Computed values

When HfRuIrAl [F-43m] (+2% uniaxial strain along [111], other dimensions held) is calculated with MACE-MPA-0 (machine-learned potential) (remark: without LO-TO splitting), the highest phonon wavenumber at q = 0 (without LO–TO splitting) is 281 1/cm. When Ti<sub>6</sub>ReMoNi<sub>4</sub> [I4/mmm] is calculated with SevenNet-l3i5 (machine-learned potential), the volume per atom is 14.3 Å³/atom.